r2SCAN run on MgSeO4 [I-4, no. 82], +0.75% (001) biaxial strain finished: strain energy Es = 0.100 meV per atom, mean in-plane stress σ∥ (positive = tensile) = 0.117 GPa